DFT results

a vacuum-separated ZrO2 (001) slab containing 4 cation planes and constructed from the non-centrosymmetric orthorhombic structure (space group Pca2_1) (polarized along c, with F⁻ adsorbates on the positive surface and fluorine substituted for oxygen on the negative, each at a coverage of 1 per 27 Å²) was studied in HSE06 on r2SCAN+rVV10 geometries (remark: not checked against measurements; the k-mesh can miss a band edge), where its ionisation energy (polarization's positive face) equals 6.96 eV, its ionisation energy (polarization's negative face) equals 8.11 eV, its electron affinity (polarization's positive face) equals 2.29 eV, its electron affinity (polarization's negative face) equals 3.44 eV and its calculated band gap (counting any surface states) equals 4.67 eV.
Within r2SCAN+rVV10, trichloro(cyclopentadienyl)hafnium adsorbed on clean (100) surface of TiN (1.16 nm² supercell) (remark: not checked against measurements) is found to have a molecular adsorption energy (negative if bound) of -2.64 eV.